Relaxed structures from a DFT study of the aqueous cleavage of the Ge-O bond of Ge(OH)3-OGe(OH)3 (a cluster model of GeO2) by F⁻; 2 further explicit waters

They can include metastable forms and fragments. Learned potentials proposed many of the starting structures.

The reactants' complex (1 F, 2 Ge, 10 H and 9 O atoms, charge -1, singlet), relaxed in B3LYP-D4 in a continuum of water:
22
pbc="F F F"
O -1.998 0.103 0.669
Ge -1.431 -0.913 -0.675
O -2.679 -1.173 -1.91
O -1.068 -2.534 -0.1
O -0.032 -0.136 -1.459
Ge 1.589 0.261 -0.829
O 2.502 1.075 -2.106
O 1.419 1.351 0.571
O 2.506 -1.194 -0.453
F 1.1 -2.47 1.268
O -1.058 2.639 0.44
O 0.319 -0.251 2.454
H -1.746 1.058 0.543
H -3.086 -0.344 -2.209
H -0.224 -2.552 0.452
H 2.084 1.899 -2.404
H 1.08 0.823 1.352
H 2.007 -1.748 0.228
H -0.122 2.334 0.423
H -1.206 3.046 -0.427
H 0.627 -1.122 2.085
H -0.582 -0.151 2.088

The products' complex (1 F, 2 Ge, 10 H and 9 O atoms, charge -1, singlet), relaxed in B3LYP-D4 in a continuum of water:
22
pbc="F F F"
O 2.231 0.787 -0.035
Ge 1.968 -0.169 -1.508
O 0.459 0.292 -2.311
O 3.334 0.08 -2.621
O 2.09 -1.907 -1.198
Ge -1.389 0.882 1.204
O -1.56 0.56 -0.618
O -0.028 2.027 0.833
O -3.09 1.473 1.346
F -1.129 1.26 3.044
O -1.032 -0.862 1.56
O -0.188 -2.832 -0.087
H 1.403 1.246 0.265
H -0.872 -2.942 -0.765
H 3.499 1.02 -2.798
H -2.23 -0.116 -0.798
H 0.254 2.457 1.656
H -3.272 1.716 2.267
H -0.524 -2.108 0.502
H -0.298 0.392 -1.658
H 1.254 -2.263 -0.79
H -0.882 -0.995 2.509

An intermediate (1 F, 2 Ge, 10 H and 9 O atoms, charge -1, singlet), relaxed in B3LYP-D4 in a continuum of water:
22
pbc="F F F"
O -1.049 2.076 -2.414
Ge -0.027 0.785 -1.727
O -0.603 -0.661 -2.567
O 1.682 1.102 -2.121
O -0.23 0.686 0.021
Ge 1.047 0.189 1.318
O -0.003 0.799 2.648
O 2.295 1.261 0.545
O 0.961 -1.545 0.794
F 2.303 -0.29 2.622
O -2.707 -0.389 0.564
O -1.202 -2.471 -0.618
H -0.733 2.962 -2.171
H -0.826 -1.382 -1.916
H 2.158 1.212 -1.263
H -0.811 1.183 2.271
H 3.151 1.151 0.987
H 1.53 -2.096 1.354
H -2.798 -0.475 1.524
H -1.842 0.072 0.432
H -0.4 -2.252 -0.086
H -1.894 -1.916 -0.198
